{"formula": "wurtzite AlN(0001) film sandwiched between two Ag(111) electrodes under short-circuit boundary conditions", "case": "film thickness 8 cation planes, face-centered cubic silver strained in-plane to match the film, atomically sharp interfaces, single-domain state", "xc": "r2SCAN+rVV10", "remark": "not checked against measurements", "average out-of-plane polar off-centering of cations relative to anions in the bulk [Å]": 0.59}
{"formula": "ligand dissociation (Al(N(CH3)2)3Cl* → Al(N(CH3)2)2Cl* + N(CH3)2*) on the Al/Co termination of CoAl(110)", "xc": "optB88-vdW//rev-vdW-DF2", "remark": "this method puts whole depositions too far uphill", "ΔEr (each adsorbed species calculated separately) [eV]": -0.69}
{"formula": "BHCl2(ads) → BHCl(ads) + Cl(ads) on the Rh(111) surface", "xc": "rev-vdW-DF2", "remark": "this method missed its lab check; further bonds break past the saddle", "intrinsic activation energy of the surface step, from the adsorbed reactant [eV]": 0.11, "TS energy vs. gas-phase reactant [eV]": -1.66}
{"formula": "charge-compensated Al/Ga co-doped polar orthorhombic ZrO2 (Pca2_1) with Al on 3.12% and Ga on 3.12% of cation sites and vacancies on 1.56% of O sites", "case": "zero stress, single Zr30AlGaO63 SQS cell, homogeneous polarization switching with polar and spacer layers interchanged", "xc": "r2SCAN+rVV10", "remark": "not checked against measurements", "energy barrier to polarisation reversal, ΔEb [meV per formula unit]": 27.0, "energy offset of the reversed-polarization state from the starting state, without dopant migration [meV per formula unit]": 24.6, "ferroelectric polarization Ps along c, half of the total reversal 2P_s [μC cm⁻²]": 40.4}
{"formula": "monoclinic HfO2", "sg": "P21/c", "case": "vacancy on O's site, threefold O site, charge +2, no free-carrier scattering, 1e20 defects/cm³, averaged over directions", "xc": "PBEsol (partly with r2SCAN force constants) + T-matrix and Boltzmann transport", "remark": "the same calculation in r2SCAN missed its lab check on dopants that give free carriers; the defect's scattering is probably a little low; the host's anharmonic force constants fit less well than usual; a lower structure may have been missed; this charge state may not be the stable one", "κL reduction at 300 K [%]": 18, "thermal resistivity increment ΔW (300 K) [m K/kW]": 16}
{"formula": "the gas-phase dissociative ionization e⁻ + La(OMe)3 → La(OMe)2 + OCH3⁺ (rearranged) + 2 e⁻", "xc": "r2SCAN-D4//ωB97X-D3(BJ)", "remark": "not checked against measurements", "thermodynamic energy threshold E_thr at 0 K [eV]": 11.81}
{"formula": "InGaZnO4 in the amorphous state", "case": "O atom (bonded to 2 In and 1 Ga; 3.82 Å from the defect) at an O vacancy holding one H (charge +1; as H on metal; the missing O was bonded to 3 In; nearest metals In at 2.0 Å, In at 2.1 Å, In at 2.3 Å, Zn at 3.1 Å and In at 3.1 Å)", "xc": "HSE06 on r2SCAN geometries", "remark": "such values missed their lab check; a learned potential made the glass", "¹⁷O QCC (C_Q) [MHz]": 5.48}
{"formula": "adsorbate-free Co(0001) surface", "case": "ordered monolayer of the thiol C11H24S (R-SH → RS* + ½ H2, R = undecyl), packing density 3.81 molecules/nm², 1 per supercell", "xc": "optB88-vdW on rev-vdW-DF2 geometries", "remark": "not checked against measurements", "reaction energy per molecule relative to the uncoated surface and gas-phase molecules (negative = favorable) [eV]": -2.84}
{"formula": "OH-terminated amorphous TiO2 (4.1 OH nm⁻²)", "case": "reaction O-H* + Ru(tmm)(CO)3 → O-Ru(CO)3(tmm·H)* (Ru(tmm)(CO)3 = tricarbonyl(trimethylenemethane)ruthenium) at a full inhibitor layer of 3-hexyne (bound by hexyne + H* → C6H11*; 2.7 per nm²), 1.46 nm² periodic slab model", "xc": "r2SCAN+rVV10", "remark": "not checked against measurements; one patch of a glass that a learned potential made", "ETS relative to the separated reactants [eV]": 1.54, "activation energy from the adsorbed state [eV]": 2.03, "increase in TS energy caused by the inhibitor, relative to the uninhibited surface, each at its best site [eV]": 1.25, "ΔE, separated reactants → adsorbed products [eV]": 0.52}
{"formula": "hydrogen-passivated Ge(100)-2×1 surface with one hydrogen atom on each dimer atom", "case": "etch step (*Ge)GeF3 + HF(g) + H2O(g) → *GeH + GeF4(g) + H2O(g) (HF breaking the last Ge-Ge back bond, with H2O as the proton's relay; once the site has reacted with 2 HF), lateral cell size: 1.28 nm²", "xc": "RPBE//r2SCAN+rVV10", "remark": "not checked against measurements; may include the relief of strain in an etched pit", "energy of reaction for infinitely separated reactants and products [eV]": -0.04, "reaction energy from separated reactants to adsorbed products [eV]": 0.96, "ΔE_des for removal of both gas-phase products [eV]": -1.00}
{"formula": "m-ZrO2", "case": "point defect F(O), charge 0, spin 1/2, on the O site with 3 Zr at a mean 2.09 Å, about C1 symmetry, nucleus: Zr with 6 O at 2.09 to 2.29 Å and 1 F at 2.22 Å, with the most spin", "xc": "DD-PBE0 on HSE06 geometries", "remark": "not checked against measurements", "e²qQ/h (⁹¹Zr) [MHz]": -23.9}
{"formula": "bare Al(111)", "case": "Cl atom (bonded to Ti, and to Al of the surface; one of 2 alike) of intact adsorbed TiCl4, coverage 0.91 per nm²", "xc": "r2SCAN ΔSCF on r2SCAN+rVV10 geometries", "remark": "not checked against measurements", "Cl 2p3/2 BE shift (after adding the work function of the surface without adsorbates, reference: Cl attached to Ti in TiCl4 vapor) [eV]": -3.14, "initial-state contribution to the Cl 2p3/2 core-level shift relative to Cl bonded to Ti in gas-phase TiCl4, with the work function of the adsorbate-free surface added [eV]": -0.90, "Cl 2p3/2 core-level shift minus its initial-state part, both relative to Cl bonded to Ti in gas-phase TiCl4 and with the adsorbate-free surface work function added [eV]": -2.24}